We ran r2SCAN on Ti2Pt3AuAl14 (P4mm) and found that its ΔE$_f$ is -0.67 eV atom⁻¹. When Sc$_2$Co$_2$NiSi (Cmcm) is calculated with r2SCAN, the largest local moment is 1.25 μ_B, the spontaneous magnetization is 0.00 T, the unsigned degree of spin polarisation at E$_F$ is 0.00 % and the E(lowest non-FM order) − E(FM) is -10 meV per magnetic atom. We ran r2SCAN on Ta2Cr3Os (P63/mmc) and found that its largest local moment is 0.96 μ_B, its spontaneous magnetization is 0.00 T, its unsigned degree of spin polarisation at E$_F$ is 0.00 % and its E(lowest non-FM order) − E(FM) is -7 meV per magnetic atom. We ran r2SCAN on IrSn2 (Fm-3m) and found that its ΔE$_f$ is -0.30 eV atom⁻¹.